DFT results

When the Si-Be pair (Si_Al–Be_Al) in wurtzite aluminium nitride (lowest-energy structure taken separately for each charge) is calculated with DFT-HSE06 (remark: its two charges lie on unlike sites or axes; not checked against measurements), the ε(+1/0) − E_VBM at ΔV/V = -1.5% (hydrostatic) is 0.391 eV, the ε(+1/0) − E_VBM at ΔV/V = +1.5% (hydrostatic) is 0.502 eV, the (+1/0) charge transition level above the VBM at -2% biaxial strain in the (001) plane is 0.585 eV, the (+1/0) charge transition level above the VBM at +2% biaxial strain in the (001) plane is 0.270 eV, the (+1/0) charge transition level above the VBM at -1% strain under uniaxial stress along [100], most favorable defect orientation is 0.470 eV and the (+1/0) charge transition level above the VBM at +1% strain under uniaxial stress along [100], most favorable defect orientation is 0.409 eV.
We ran DFT-r2SCAN on a Zn atom (bonded to 3 O at 1.84 to 1.96 Å) in amorphous In-Ga-Zn-O (In:Ga:Zn = 1:2:1) (pristine structure from quench run 8) (remark: such values missed their lab check; a learned potential made the glass) and found that its C_Q (e²qQ/h) of ⁶⁷Zn is 54.1 MHz and its quadrupole asymmetry parameter η is 0.48.
When the reaction O-AlMeCl* + NH3 → O-AlCl(NH2)* + CH4 (co-reactant's ligand exchange; following O-H* + AlMe2Cl → O-AlMeCl* + CH4; the grafted Al is bonded to one O and one OH of the surface) on SiO2(101) surface (α-cristobalite) bearing 4.9 OH/nm² as single silanols (slab model with a 1.63 nm² lateral cell) is calculated with transition-state theory on ωB97M-V//r²SCAN+rVV10 (remark: r2SCAN+rVV10 missed its lab check on barriers), the common logarithm of the barrier-crossing frequency per free site, in s⁻¹, from the gas at 1 Torr and 300 °C is -1.0, the common logarithm of the barrier-crossing frequency per free site, in s⁻¹, from the gas at 1 Torr and 400 °C is -0.6, the base-10 logarithm of the rate constant (s⁻¹) at 100 °C, with the adsorbed state as the initial state is -6.7, the base-10 logarithm of the rate constant (s⁻¹) at 200 °C, with the adsorbed state as the initial state is -2.9, the base-10 logarithm of the rate constant (s⁻¹) at 300 °C, with the adsorbed state as the initial state is -0.3 and the base-10 logarithm of the rate constant (s⁻¹) at 400 °C, with the adsorbed state as the initial state is 1.4.
We ran one-shot HSE06 on r²SCAN+rVV10 orbitals and geometries on a free-standing (11-20) film of 6 cation layers cut from α (corundum, R-3c) Al2O3 (indexed on a 4.8 × 4.8 × 13.0 Å cell, with 1 × (O replaced by 2 Cl) on each face per 36 Å² cell) (remark: not checked against measurements; the k-mesh can miss a band edge) and found that its IP (average of both sides) is 8.39 eV, its E_ea averaged over the two sides is 1.94 eV and its computed band gap (counting any surface states) is 6.44 eV.
When a near-interface N dangling bond back-bonded to two Si for Si3N4 on Si(001) (3.0 Å into the amorphous Si3N4 from interface 1, total charge 0, reaction: N-H → bare N + H on a nearby anion) is calculated with DFT-r2SCAN (remark: one path at one site in one model; not checked against measurements), the E_a (forward) is 1.95 eV, the reverse activation energy is 1.12 eV and the total-energy change from initial to final state is 0.83 eV.
When a gain peak (mostly the O-H stretch of weakly hydrogen-bonded OH bonded to two Hf; the lower in wavenumber of 2 such) in the infrared difference spectrum (after less before, reacting groups only, field normal to the surface, 20 cm-1 line width) of the step O-H* + (O)2HfCl2* → (O)3HfCl* + HCl (earlier: HfCl4 binds at O-H and loses Cl as HCl, then the grafted group loses Cl as HCl to another O-H; one surface proton had also moved) on hydroxylated (001)-oriented monoclinic HfO2 surface with 7.6 × 10¹⁴ bridging OH/cm² (computational cell 1.1 nm² in area) is calculated with r²SCAN+rVV10 (remark: such values missed their lab check in r2SCAN+rVV10; the product may have lower forms), the harmonic vibrational frequency is 3650 cm-1.
When the reaction Ni(tmeda)Cl2* → NiCl2* + tmeda* on Al/Ni-terminated NiAl(110) precovered with 21.9 Ni per nm² (1.64 nm² cell, tmeda: tetramethylethylenediamine) is calculated with harmonic transition-state theory on r²SCAN+rVV10//rev-vdW-DF2 (remark: the same calculation in rev-vdW-DF2 missed its lab check on clean surfaces' barriers; may include the slab's own magnetism; the path may rise further; only an estimate, as no saddle converged; may be too fast, as any rise to the separated fragments isn't counted; may be bound too weakly, as this method favours another spin), the log10 of the reaction probability per gas-surface collision at 300 °C is 0.0.
We ran HSE06-D3(BJ) on r²SCAN+rVV10 geometries on single NH3 on free-standing 1L 1H-MoS2 (one molecule) with one Mo and all six of its S neighbours missing (remark: r2SCAN+rVV10 missed its lab check on the few such cases measured; the empty opening is metastable; the gas bonds to the opening on its way, and may stay there; the molecule can also react with the sheet; partly strain, at r2SCAN+rVV10's lattice constant; only a gas that has settled in a well meets a barrier) and found that its ΔE_TS for permeation (vs. free gas) is -1.16 eV.